Computed values

compound; case; functional; remark; result
amorphous Si3N4 with 4.3 NH2 and 4.3 NH per nm²; "HfCl4 adsorbed on a full inhibitor layer of butanoic acid (bound by nPrCOOH + NH2* → C4H7O2* + NH3; 4.3 per nm²), 1.16 nm² cell"; transition-state theory on ωB97M-V//r2SCAN+rVV10; "not checked against measurements; one patch of a glass that a learned potential made; the slab has a lower form; with estimated vibrations"; "activation energy for molecular desorption from the Arrhenius equation at 250 °C 1.42 eV; log10 of the rate coefficient for molecular desorption in s⁻¹ at 150 °C 1.9; log10 of the rate coefficient for molecular desorption in s⁻¹ at 250 °C 5.1; log10 of the rate coefficient for molecular desorption in s⁻¹ at 350 °C 7.3"
methylated amorphous SiO₂ with 2.8 Si-CH₃/nm² and 1.4 OH/nm² (model of SiOCH); dichlorobis(cyclopentadienyl)hafnium adsorbed, 1.45 nm² supercell; transition-state theory on HSE06-D3(BJ)//r2SCAN+rVV10; "not checked against measurements; one patch of a glass that a learned potential made; the slab may have a lower form"; "activation energy for molecular desorption from the Arrhenius equation at 250 °C 0.94 eV; log10 of the rate coefficient for molecular desorption in s⁻¹ at 150 °C 7.1; log10 of the rate coefficient for molecular desorption in s⁻¹ at 250 °C 9.3; log10 of the rate coefficient for molecular desorption in s⁻¹ at 350 °C 10.7; log10 of the rate coefficient for molecular desorption in s⁻¹ at 450 °C 11.7"
bare (110) face of tungsten; "MoCl5 adsorbed on a full inhibitor layer of methanesulfonic acid (bound by MeSO3H → CH3SO3* + ½ H2; 6.1 per nm²), 1.48 nm² supercell"; transition-state theory on r2SCAN+rVV10; "not checked against measurements; each molecule is taken to wait as the bound ion; the adsorbed precursor is ionized, so this holds only at about one per cell; with estimated vibrations"; "activation energy for molecular desorption from the Arrhenius equation at 400 °C 1.87 eV; log10 of the attempt frequency for molecular desorption in s⁻¹ at 400 °C 16.8; log10 of the rate coefficient for molecular desorption in s⁻¹ at 250 °C -1.2; log10 of the rate coefficient for molecular desorption in s⁻¹ at 400 °C 2.9; log10 of the rate coefficient for molecular desorption in s⁻¹ at 550 °C 5.4"
amorphous Al2O3 with 7.2 OH per nm²; "MoO2Cl2 adsorbed on a full inhibitor layer of benzenethiol (bound by PhSH + OH* → C6H5S* + H2O; 2.7 per nm²), 1.11 nm² cell"; transition-state theory on HSE06-D3(BJ)//r2SCAN+rVV10; "not checked against measurements; one patch of a glass that a learned potential made; the slab has a lower form; with estimated vibrations"; "activation energy for molecular desorption from the Arrhenius equation at 400 °C 1.28 eV; log10 of the rate coefficient for molecular desorption in s⁻¹ at 250 °C 4.9; log10 of the rate coefficient for molecular desorption in s⁻¹ at 400 °C 7.7; log10 of the rate coefficient for molecular desorption in s⁻¹ at 550 °C 9.4"
bare Ru(0001); "bis(ethylcyclopentadienyl)ruthenium adsorbed on a full inhibitor layer of diethyl sulfide (bound by Et2S → C2H5S* + C2H5*; 2.5 per nm²), 1.57 nm² cell"; transition-state theory on r2SCAN+rVV10; "not checked against measurements; with estimated vibrations"; "activation energy for molecular desorption from the Arrhenius equation at 250 °C 0.69 eV; log10 of the attempt frequency for molecular desorption in s⁻¹ at 250 °C 18.2; log10 of the rate coefficient for molecular desorption in s⁻¹ at 150 °C 10.0; log10 of the rate coefficient for molecular desorption in s⁻¹ at 250 °C 11.6; log10 of the rate coefficient for molecular desorption in s⁻¹ at 350 °C 12.7"